We ran DFT-PBE on a neutral Nb vacancy in a sheet of NbSe2 (36-atom cell) and found that its electron work function is 5.46 eV. When the TiCuAl4 (100) surface in P4/nmm (film thickness 8.1 Å) is calculated with DFT (LDA), the electron work function is 3.91 eV. We ran BLYP on the half-Heusler TiFeSb (110) surface (film thickness 8.3 Å) and found that its electron work function is 3.45 eV. We ran DFT-r2SCAN on the IrPtSi2 (100) surface in Pmn21 (film thickness 3.5 Å) and found that its electron work function is 4.78 eV. We ran DFT-PBEsol on a neutral bismuth-on-tellurium antisite (BiTe) in a sheet of Bi2Te2Se (-1% in-plane biaxial strain, 35-atom supercell) (remark: doubtful) and found that its electron work function is 5.25 eV. When the CaGa (100) surface in Cmcm (film thickness 5.9 Å) is calculated with DFT-PBEsol, the electron work function is 3.03 eV. We ran DFT-PBEsol on the PtNiGe2 (100) surface in Pmn21 (film thickness 5.4 Å) and found that its electron work function is 4.64 eV. We ran DFT (LDA) on the (100) surface of YNi2Ge2 in I4/mmm (8.1 Å film) and found that its electron work function is 4.27 eV. We ran DFT (LDA) on a 2D form of NiSe in P4/nmm (2L) and found that its electron work function is 4.75 eV. When the (010) surface of ZrTiSi4 in Amm2 (7.2 Å film) is calculated with DFT-PBEsol, the electron work function is 4.40 eV. When a (10-10) thin film of SnCu (~7 Å thick, outermost Sn replaced by Al) is calculated with DFT-PBEsol, the electron work function is 4.25 eV. We ran DFT (LDA) on the NaCl-type ScP (001) surface (film thickness 13.3 Å) and found that its electron work function is 4.64 eV.